DFT results

formula & space group & case & method & bulk modulus B [GPa] \\
\hline
NaAuSe & P4/nmm & - & DFT-PBEsol & 43 \\
rutile IrO2 & - & - & rev-vdW-DF2 & 283 \\
NbTiPb2O6 & #123 & - & SevenNet-l3i5 (machine-learned potential) & 161 \\
Al2InAs3 & #156 & lattice fixed to that of InAl2Sb3 & DFT-PBEsol & 18 \\